* MgO, H(i)–Al(Mg) center: PBE0 (2+/0) CTL above the VBM 4.71 eV
* Sr3BiO6 (P2_1/c), (11-3) surface, outermost layer O, subsurface 2 O: DFT (r2SCAN) out-of-plane displacement of outer oxygen atoms (positive away from the slab centre) -1.08 Å
* WS2 (P-6m2), H(i): r²SCAN+rVV10 with HSE06 band edges unpaired electron count at charge +1 0.00, unpaired electron count at charge 0 1, unpaired electron count at charge -1 0.00
* KErO2 (R-3m), Co on Er's site: DD-RSH-CAM (remark: further charges may be stable; 4f levels left out) (1-/2-) CTL above the VBM 7.31 eV, (1-/2-) CTL below the CBM 0.03 eV